Computed values

(Zn, La) co-substituted perovskite BaZrO$_3$ (1 Zn on Zr sites and 2 La on Ba sites per 8 formula units), lowest arrangement found, stress-free, space group P1
functional: PBEsol
remark: not checked against measurements
lowest Γ-point optical phonon frequency (40-atom cell, no LO-TO splitting): 53 cm-1
max. optical phonon freq. at Γ (40-atom cell, no NAC): 770 cm-1

Mo substituting for Ru at the Σ3 (111)[1$\bar{1}$0] symmetric tilt grain boundary in CsCl-type RuAl, 1.62 solute atoms per nm²
functional: PBEsol + Landauer transport
remark: the same calculation in r2SCAN missed its lab check on pure metals' clean boundaries; may not be converged
change in specific resistance relative to the clean grain boundary: 0.11 fΩ m²
AR: 1.61 fΩ m²
average electron reflection coefficient: 69.1 %
Landauer conductance per unit area: 0.4289 ×10¹⁵ S/m²

In dangling bond (backed by two As and one O) with added OH near the interface of Al2O3 on In-terminated InAs(001), 0.5 Å into the InAs from interface 2, the lower cation-terminated (001) face of InAs against Al2O3
functional: r²SCAN
remark: one site in one model; the site was built around H, so may be tight; a lower structure may be missing; the passivant also bonds to other atoms; not checked against measurements
free-radical OH binding energy (positive for binding), total charge 0 unchanged: 4.05 eV

O vacancy whose neighbors include 2 N in place of 2 O, near the interface of a-Al$_2$O$_3$ on a-SiO$_2$, 1.2 Å into the amorphous Al2O3 from interface 1
functional: r²SCAN
remark: one site in one model; a nearby site is lower; a lower state of another sort isn't counted; includes a wider rearrangement of the stack; a lower structure may be missing; not checked against measurements
passivation reaction energy, atom exchange with N$_2$ and O$_2$ molecules, negative for an exothermic reaction, with the Fermi level at mid-gap of amorphous Al$_2$O$_3$: 5.92 eV

isolated slab with 6 metal-atom layers built from bulk ferroelectric Pca21 HfO$_2$ in the (111) orientation, polar axis c, 1×2 cell, with 2 × (OH⁻ added on the positive face and H⁺ added on the negative face), doped with 2 Y for Hf and 1 O vacancy per 90 Å² cell, dopants in the outermost cation layer at the polarization's negative face
functional: r2SCAN+rVV10
remark: not checked against measurements
mean Y ECoN: 6.65
⟨d$_{bond}$⟩ of Y: 2.321 Å
mean QTAIM charge of Y: 2.27 e
minimum Y–Y separation: 6.24 Å
closest Y-to-O-vacancy distance: 4.25 Å
mean change in the vectors of bonds distant from the dopant sites: 0.00 Å

clean a-InGaZnO$_4$ slab, Cl atom (bonded to Ta; Cl-Ta 2.32 Å) of intact adsorbed TaCl5, coverage 0.86 per nm²
functional: HSE06 ΔSCF on r2SCAN+rVV10 geometries
remark: not checked against measurements; one small patch, and a learned potential made the glass; partly dissociated, with a bond stretched by over 18%; a bond of the surface opens
Cl 2p3/2 BE shift from the 5-atom average of Cl bonded to Ta in gas-phase TaCl$_5$: -1.39 eV

amorphous Ga-Zn oxide (Ga:Zn = 2:1), O atom (bonded to 4 Ga; to 3 Ga without the defect; 2.65 Å from the defect) at an O vacancy holding two H (charge 0; as two H on metals; the missing O was bonded to 3 Ga; nearest metals Ga at 1.8 Å, Ga at 2.1 Å, Ga at 2.2 Å, Zn at 3.4 Å and Ga at 3.5 Å)
functional: r²SCAN
remark: such values missed their lab check; a learned potential made the glass
¹⁷O quadrupolar coupling constant C_Q: 4.11 MHz
electric field gradient asymmetry parameter: 0.43

breaking of the Ge-O bond in a cluster model of GeO$_2$, Ge(OH)$_3$-OGe(OH)$_3$, on reaction with F⁻ in the aqueous phase, 6 further explicit waters, etchant at 1 mol/L, an alternative to the lowest path found, associative path
functional: LC-ωPBE-D3(BJ)/SMD//B3LYP-D4
remark: this method missed its lab check
ΔG‡ at 25 °C (maximum rise in G from the reactants or any prior minimum): 61.7 kJ/mol

ordered Mg$_{0.5}$Zn$_{0.5}$Se in P$\bar{4}$m2, Pt$_{\mathrm{Zn}}$ defect, an ordered alloy
functional: r2SCAN+rVV10 with HSE06 band edges
remark: such peaks were too low in GaN
peak emission energy E$_{em}$ for hole capture at charge -1 (if radiative): 1.01 eV

the gas-phase ligand exchange TaHBr4 + AlH3 → TaH2Br3 + AlH2Br
functional: ωB97X-D3(BJ)
distance between the newly bonded Ta and H atoms in the first product: 1.74 Å
Mayer bond index for the Ta-H bond formed in the first product: 0.97
q$_{Hirshfeld}$(Ta) in product 1: 0.48 e
distance between the newly bonded Al and Br atoms in the second product: 2.25 Å
Al-Br Mayer BO (bond formed, product 2): 1.18
Hirshfeld (stockholder) charge on the second product's Al atom: 0.49 e

amorphous mixed oxide of indium, gallium and zinc in the atomic proportions 2:1:3, O atom (bonded to 1 In, 1 Ga and 1 Zn; 3.09 Å from the defect) at an O vacancy holding one H (charge +1; as H on metal; the missing O was bonded to 1 Ga and 3 Zn; nearest metals Zn at 1.8 Å, Zn at 2.0 Å, Zn at 2.3 Å, Ga at 2.9 Å and Zn at 3.4 Å)
functional: LAK on r2SCAN geometries
remark: such values missed their lab check; a learned potential made the glass
¹⁷O quadrupolar coupling constant C_Q: 5.22 MHz

short-circuited asymmetric capacitor of tetragonal PbTiO$_3$ (001) (P4mm) on SrRuO$_3$(001) with SrO termination, topped by Al(001), 17 cation planes thick, ending in TiO2, cubic perovskite SrRuO3 and fcc Al strained to fit the film, abrupt single-domain model, polarized away from the top interface, reached by spontaneous reversal from the opposite polarity, planes counted from the interface that the polarization points away from
functional: r2SCAN+rVV10
remark: not checked against measurements; an electrode reconstructed
N(E$_F$) in cation plane 13: 0.37 per eV per cation
N(E$_F$) in cation plane 14: 0.0052 per eV per cation
N(E$_F$) in cation plane 15: 0.54 per eV per cation
N(E$_F$) in cation plane 16: 0.0066 per eV per cation
N(E$_F$) in cation plane 17: 0.47 per eV per cation

Ir in Fm$\bar{3}$m, kink in the A-type step on the (111) surface, unreconstructed, from the vicinal (9 7 13) surface with kinks 6.8 Å apart and terraces 9.1 Å wide, for the Ir atom with 6 neighbours within 3.25 Å
functional: PBEsol
outward displacement from the bulk position normal to the vicinal surface: -0.16 Å
average bond length change relative to bulk: -3.4 %
centre of the occupied d band (ε$_d$ − E$_F$): -2.78 eV

(111)-oriented FeAl surface in Pm$\bar{3}$m, 16.4 Å slab, with a stepped cut in a cell of 4.02 × 6.96 Å
functional: r²SCAN
remark: a lower, probably false magnetic state was set aside
work function: 4.75 eV

α-quartz SiO$_2$(0001), fully dehydroxylated, Si–O–Si bridged, etch step (*O)2SiF2 + HF(g) + H2O(g) → (*O)SiF3 + *OH + H2O(g) (HF breaking the Si-O back bond, with H2O as the proton's relay; once the site has reacted with 2 HF), 1.44 nm² cell
functional: RPBE//r2SCAN+rVV10
remark: r2SCAN+rVV10 missed its lab check on barriers
barrier height ΔE‡ above the adsorbed pre-reaction complex: 0.66 eV
energy of the transition state with respect to the infinitely separated reactants: 0.40 eV
reverse activation energy relative to the adsorbed products: 0.74 eV

V$_2$N in P$\bar{3}$1m, Pt diffusion by exchange with a vacancy, on V's site, paired with a vacancy of V
functional: RPBE on r2SCAN geometries
remark: not checked against measurements; activation energies built on it missed their lab check
migration barrier within the (001) plane: 2.52 eV
E$_m$ (3D), upper bound: 2.64 eV
highest transition-state energy among the impurity hops, referenced to the ground-state impurity–vacancy complex: 1.22 eV

4H-SiC, Si vacancy defect adjacent to Si-site vanadium, 4H polytype, charge -1, spin 1, on the hexagonal site of Si and the quasi-cubic site of Si, about Cs symmetry, nucleus: C with 3 Si at 1.83 Å, 3.33 Å from the atom with the most spin, mean of 2 alike
functional: HSE06
A(¹³C) principal value (smallest in magnitude): 40.7 MHz
principal ¹³C hyperfine coupling constant of intermediate magnitude: 41.5 MHz
largest-magnitude principal value of the ¹³C hyperfine tensor: 107 MHz
core spin-polarisation contribution to the ¹³C Fermi contact term: -25.2 MHz

(10$\bar{1}$0) LaCl$_3$, reaction La(NMe2)2* + Cl* → La vacancy + LaCl(NMe2)2(g) at a top La atom (originally bonded to 8 Cl), 1.96 nm² cell
functional: RPBE//r2SCAN+rVV10
remark: not checked against measurements
energy required for desorption of the etch product: 1.30 eV

amorphous-phase TiSi$_2$O$_6$, one CH4 molecule, at one cell's bottleneck, in a ring of 1 Ti, 7 Si and 8 O atoms, centred 1.74 Å from the nearest atom of the undisturbed glass, closest contact H to O 2.19 Å, at the transition state
functional: r2SCAN+rVV10
remark: a learned potential made the glass
7th highest harmonic eigenfrequency of the guest with the glass immobilised: 1360 cm-1
8th highest harmonic eigenfrequency of the guest with the glass immobilised: 1350 cm-1
9th highest harmonic eigenfrequency of the guest with the glass immobilised: 1350 cm-1
10th highest harmonic eigenfrequency of the guest with the glass immobilised: 490 cm-1
11th highest harmonic eigenfrequency of the guest with the glass immobilised: 450 cm-1
12th highest harmonic eigenfrequency of the guest with the glass immobilised: 390 cm-1

SiCl$_4$* ⟶ SiCl$_3$* + Cl* on a 7.9 nm⁻² Cl-precovered, Si-terminated TaSi$_2$(10$\bar{1}$2) surface, 1.53 nm² cell
functional: harmonic transition-state theory on optB88-vdW//rev-vdW-DF2
remark: the same calculation in rev-vdW-DF2 missed its lab check on clean surfaces' barriers; the layer has a lower arrangement that the search missed; the barrier may be too high, as the path starts above the reactants' lowest state; the surface itself rearranges; counts from the reactant's rearranged layer; the top may be too high, as its layer is in a higher form than the reactant's; may include a further rebuilding of the surface; DFT didn't follow the whole path; may be too fast, as any rise to the separated fragments isn't counted
log10 of the reactive sticking probability at 300 °C, assuming no blocking by the layer: -19.0

tetragonal BaTiO$_3$, Mn$_{\mathrm{Ba}}$ defect
functional: DD-RSH-CAM
remark: the perfect host is probably unstable at 0 K; less sure for a partly filled d or f shell; this method missed its lab check
ε(+/0) − E$_v$: 2.25 eV
E$_c$ − ε(+/0): 2.07 eV
ε(0/-) − E$_v$: 3.56 eV
E$_c$ − ε(0/-): 0.76 eV

ligand exchange [Cu(H$_2$O)$_6$]²⁺ + C$_9$H$_6$NO⁻ ⇄ [Cu(C$_9$H$_6$NO)(H$_2$O)$_4$]⁺ + 2 H$_2$O in aqueous medium, ligand, in any protonation state: 8-hydroxyquinolinate
functional: LC-ωPBE-D3(BJ)/SMD//B3LYP-D4 with no outer waters
remark: the same calculation in ωB97M-V/SMD missed its lab check; the method's mean absolute error on like measurements is 10.4 log units
log₁₀ K$_{bind}$ (25 °C): 25.4

ZrO$_2$ in P4$_2$/nmc, tetragonal structure, in tension along [110], other stresses relaxed
functional: RPBE
remark: past the first instability in r2SCAN
true tensile stress σ at ε = 35%: 72.0 GPa
true tensile stress σ at ε = 37.5%: 73.4 GPa
true tensile stress σ at ε = 40%: 74.3 GPa
true tensile stress σ at ε = 41.2%: 73.5 GPa
true tensile stress σ at ε = 41.9%: 73.9 GPa

O_i in amorphous In$_2$O$_3$, at a site where it rests at charge 0 as a peroxide ion, with O bonded to In at 2.17 Å, In at 2.46 Å, In at 2.46 Å, and O bonded to In at 2.12 Å, In at 2.22 Å
functional: HSE06 (relaxed in HSE06)
remark: a learned potential made the glass; not checked against measurements, and a related check on crystals missed; the RPA puts such levels lower in energy; one site in one model; may include the glass's own relaxation; includes a lasting rearrangement of the glass
E$_c$ − ε(0/2-): 0.74 eV